Calculated properties

r2SCAN meta-GGA predicts that Au$_2$Zn$_3$ (Fdd2) has a reflectance dip wavelength of 610 nm and a R at the reflectance dip of 72 %.